Computed values

When the point defect B_i[0] in monoclinic Sr3Mg2In9 [C2/m, No. 12] (28-atom cell, from the pure elements) is calculated with SevenNet-l3i5 (machine-learned potential), the ΔEf is 2.0 eV.

We ran r²SCAN on the (001) surface of SrLaCo [Cmcm] (3.9 Å film) and found that its γ_surf is 0.6 J/m2.

We ran r²SCAN on the point defect Rb_Ba in tetragonal BaLa2S4 [I-42d, No. 122] (1 in 4) and found that its lattice parameter a is 8.957 Å, its lattice parameter c is 8.985 Å, its average distance from the dopant site to its 8 nearest neighbors is 3.246 Å and its ΔV/V (per-atom volumes) is 0.064 %.

When a (10-10)-oriented surface of hexagonal Cu11Al [P-62m, No. 189] (11.4 Å film) is calculated with EAM (force field), the γ_surf is 1.5 J/m2.